* zinc blende InP [F-43m], Ir atom occupying an In lattice site, net spin 1 μB at charge +1 and 2 μB at charge 0: r2SCAN (remark: the spin is unsure; such values missed their lab check) lattice relaxation energy in charge state +1, starting from the relaxed structure of charge state 0 0.14 eV, Huang–Rhys factor on the q = +1 potential energy surface, starting from the q = 0 structure 9.5, effective phonon energy at charge +1, +1/0 configuration coordinate 13 meV, lattice relaxation energy in charge state 0, starting from the relaxed structure of charge state +1 0.15 eV, Huang–Rhys factor on the q = 0 potential energy surface, starting from the q = +1 structure 9.6, effective phonon energy at charge 0, +1/0 configuration coordinate 13 meV
* amorphous In-Ga-Zn-O (In:Ga:Zn = 2:3:1), O atom (bonded to 1 In and 2 Ga; 2.07 Å from the defect) at interstitial H (charge +1; as a hydroxyl; nearest metals Ga at 2.4 Å, In at 2.4 Å, Zn at 2.5 Å, Ga at 2.6 Å and Ga at 2.9 Å): LAK on r2SCAN geometries (remark: such values missed their lab check; a learned potential made the glass) electric quadrupole coupling constant C_Q of the O-17 nucleus 4.48 MHz
* SiCl on Mo(110) with 14.3 preadsorbed Si atoms per nm², 1.12 nm² cell: optB88-vdW//rev-vdW-DF2 (remark: the same calculation in rev-vdW-DF2 missed its lab check on clean surfaces) formation energy relative to SiH4(g), HCl(g) and H2(g) -1.06 eV
* CH3CCH3* dissociation to CH3CCH2* + H* on the TiN(100) surface exposing both N and Ti: harmonic transition-state theory on r2SCAN+rVV10//rev-vdW-DF2 (remark: the same calculation in rev-vdW-DF2 missed its lab check on barriers) lg(k_fwd/s⁻¹) at 200 °C 4.8, lg(k_fwd/s⁻¹) at 300 °C 6.5, lg(k_fwd/s⁻¹) at 400 °C 7.7, log10 of the reverse reaction rate per site in s⁻¹ at unit coverages and 300 °C 5.2
* interstitial N at the (112)[1-10] symmetric tilt grain boundary in C11b MoSi2, 4.89 solute atoms per nm²: LAK + Landauer transport (remark: the same calculation in r2SCAN missed its lab check on pure metals' clean boundaries; the solute changed the boundary's structure; may not be converged; sensitive to the cell, as the crystal has few channels) RA_doped − RA_clean 94.2 fΩ m², area-specific resistance 111 fΩ m², average electron reflection coefficient 92.8 %, area-normalized Landauer conductance 0.008390 ×10¹⁵ S/m²
* YCp3 adsorbed on α-cristobalite SiO2(101) with 4.9 single silanols per nm², coverage 0.61 per nm², intact: r2SCAN+rVV10 shortest interfacial Y-O bond, adsorbate Y to substrate O 2.48 Å, largest Y-C bond length change, adsorbed minus free molecule 0.102 Å, largest Δd(C-C) on adsorption 0.018 Å
* amorphous In-Ga-Zn-O (In:Ga:Zn = 10:1:1), Zn atom (bonded to 4 O; 3.15 Å from the defect) at an O vacancy (charge +2; the missing O was bonded to 3 In and 1 Zn; nearest metals Zn at 2.3 Å, In at 2.3 Å, In at 2.4 Å, In at 2.7 Å and Zn at 3.1 Å): LAK on r2SCAN geometries (remark: such values missed their lab check; a learned potential made the glass; the sign means little, as η is near 1) ⁶⁷Zn C_Q 18.2 MHz
* zinc blende GeSi, Mg atom occupying a Ge lattice site: r2SCAN with HSE06 band edges (remark: a charge may not be stable) maximum stable charge state, q_max 0.00 e